Calculated properties

Au₂ZnAt₄ (I4̄2m, no. 121); PBEsol; formation energy -0.21 eV per atom
V4Pd3 (P6/mmm); HSE06; formation energy -0.01 eV per atom
Cs₃Bi₂Cl₉ (P321, no. 150); HSE06 (remark: doubtful: it includes the strain energy of another functional's geometry); formation energy -1.57 eV per atom
HfZr₂Ti₂N₅ (I4mm, no. 107); N12 (remark: doubtful: it includes the strain energy of another functional's geometry); formation energy -1.62 eV per atom